crystal, case, functional, remark, "Hf 4f7/2 core ionization energy (relative to the vacuum level of the surface with no adsorbate, calibrated using one experimental peak) [eV]"
"hydroxylated m-HfO2(-111) with 2.3 terminal OH, 2.3 bridging OH and 2.3 H2O per nm²", "surface Hf atom (bonded to 6 O, and to O of the adsorbate; 1.9 Å below the adsorbate-free surface's top heavy atom) beside reacted acetic acid (split into C2H3O2 (on Hf) and H (on O)), coverage 0.76 × 10¹⁴ cm⁻²", HSE06 ΔSCF on r2SCAN+rVV10 geometries, "its lab check passed, but had no case like this; its calibration, in a metal, may not carry over; other products may be lower; less sure for a transition metal in a compound", 21.03